| Crystal | Symmetry | Method | Result |
|---|---|---|---|
| K5NaO2Br2 | Amm2 | r²SCAN+rVV10 | sodium electric field gradient (Vzz) -5.79 ×10²¹ V/m²; ηQ(Na) 0.05; absolute value of the nuclear quadrupole coupling constant of sodium 14.6 MHz; highest pure quadrupole resonance frequency of sodium 7.28 MHz; oxygen electric field gradient (Vzz) 1.35 ×10²¹ V/m²; ηQ(O) 0.07 |
| AgF2O2Sr2 | I4/mmm, no. 139 | DFT-r2SCAN | L* (CIELAB colour) 47; colour parameter a* 43; b* 40; C* 58 |
| YbCu2 | Imma | DFT-r2SCAN | 5d orbital population per Yb atom (occupied states) 2.1; mean energy of the filled ytterbium 5d states measured from the Fermi level -2.85 eV; 4f orbital population per Yb atom (occupied states) 13.7; mean energy of the filled ytterbium 4f states measured from the Fermi level -0.35 eV; 3d orbital population per Cu atom (occupied states) 9.7; mean energy of the filled copper 3d states measured from the Fermi level -3.15 eV |
| CaNpO6Sr2 | P21/c, no. 14 | r²SCAN shifted to the HSE06 gap | direct absorption edge (α = 1 μm⁻¹) 5.34 eV; calculated excess of the optical onset over the energy gap 1.10 eV; direct absorption edge (α = 10 μm⁻¹) 5.43 eV; optical absorption coefficient for vertical transitions at a wavelength of 589 nm 0.00 per μm; ideal solar conversion efficiency of a 0.5 micron thick PV cell without phonon-assisted absorption 0.0 % |
| CaCuS2ScSe | Cmcm, no. 63 | DFT-r2SCAN | energy above the ground-state hull 33 meV/atom; cohesive energy 4.81 eV per atom; theoretical density 4.00 g/cc |
| IrMgZn | Imma, no. 74 | DFT-r2SCAN | average QTAIM atomic volume of Mg 6.0 Å3; average QTAIM atomic volume of Ir 27.0 Å3; average QTAIM atomic volume of Zn 14.0 Å3 |
| C2InTa3 | P63/mmc, no. 194 | DFT-r2SCAN | 5d-projected local density of states at the Fermi level per eV per tantalum atom 0.17; 5s-projected local density of states at the Fermi level per eV per indium atom 0.004; 5p-projected local density of states at the Fermi level per eV per indium atom 0.028; 2p-projected local density of states at the Fermi level per eV per carbon atom 0.033 |
| Cu2Si | Cmmm, no. 65 | DFT-r2SCAN | bare Drude plasma energy 7.21 eV; minimum principal-axis bare plasma energy ħω_p,min 6.89 eV; position of the lowest plasmon resonance 18.02 eV; plasmonic figure of merit −ε′/ε″ at 633 nm 0.74; absorptance averaged over the solar spectrum in the opaque limit 29 %; daylight transmittance of a 10 nm film 25 % |
| AgAu6Al | P4/mmm | DFT-r2SCAN | silver electric field gradient (Vzz) 0.84 ×10²¹ V/m²; ηQ(Ag) 0.00; aluminum electric field gradient (Vzz) -0.02 ×10²¹ V/m² |
| Al2NbTi3 | P-3m1, no. 164 | DFT-r2SCAN | absolute value of the nuclear quadrupole coupling constant of aluminum 2.51 MHz; highest pure quadrupole resonance frequency of aluminum 0.752 MHz |
| CdGa4Bi4S | R3m | r²SCAN+rVV10 | cadmium electric field gradient (Vzz) -3.35 ×10²¹ V/m²; ηQ(Cd) 0.00; sulfur electric field gradient (Vzz) 2.20 ×10²¹ V/m²; ηQ(S) 0.00; absolute value of the nuclear quadrupole coupling constant of sulfur 3.69 MHz; highest pure quadrupole resonance frequency of sulfur 1.84 MHz |
| C6H15ClN2S | P-1, no. 2 | r²SCAN+rVV10 shifted to the HSE06 gap | long-wavelength index of refraction 1.69; electronic dielectric constant 2.84; real part of the complex refractive index at 589 nm 1.71; long-wavelength birefringence 0.165; optical birefringence at 589 nm 0.192; Abbe value 32 |